formula	symmetry	functional	remark	CBM effective mass [mₑ]
Pb5ZnSTe5	P3m1	r2SCAN-L	-	0.48
Cd4SnSiO8	P2/m	hybrid DFT (HSE06)	-	0.22
CuC6F5	Cmcm	HSE06+D3	-	1.56
SnPb5Se5Te	P3m1	TASK	doubtful	0.21